Calculated properties

We ran rVV10 on AlCo3Ti2 (Cmmm) and found that its density of states within about 0.2 eV of the Fermi level is 0.562 states/eV per atom, its spin polarisation near the Fermi level is 57.87 % and its largest spin moment on one atom is 0.803 μB.
When ZrAl3-type InPd3 (+2% axial strain along [001] at fixed cross-section) is calculated with MGGAC, the density of states within about 0.2 eV of the Fermi level is 0.294 states/eV per atom.
We ran HSE on CaLa2Zn3 (P4/mmm) (remark: without LO-TO splitting) and found that its top optical phonon is 162 cm⁻¹.
We ran SevenNet-l3i5 (machine-learned potential) on CuTi4 (I4/mmm) (remark: without LO-TO splitting) and found that its top optical phonon is 197 cm⁻¹.